First-principles data

[PET-OMAD-S (machine-learned potential)] W5Mo4 (space group C2/m): formation energy from the elements = 0.00 eV per atom
[DFT (r2SCAN)] Ga5Al2N5AsP (space group Cm): formation energy from the elements = -0.60 eV per atom
[SevenNet-0 (machine-learned potential)] monoclinic Cu6NiCo3 (space group No. 5): formation energy from the elements = 0.07 eV per atom
[DFT (r2SCAN)] orthorhombic K2Cs2TeSe (space group No. 74): formation energy from the elements = -1.26 eV per atom